HgAuF4 (space group P-1, triclinic) | r²SCAN | energy relative to competing phases: 80 meV per atom
TiNi2ZnSb2 (space group I-42d, tetragonal) | GGA-PBE | energy relative to competing phases: -67 meV per atom
Mg5(OH)10·18H2O (space group P1, triclinic) | r2SCAN+rVV10 | energy relative to competing phases: 24 meV per atom
TmMg5Ir4 (space group P4/m, tetragonal) | r²SCAN | energy relative to competing phases: 55 meV per atom | total DOS at the Fermi energy: 0.31 per eV per atom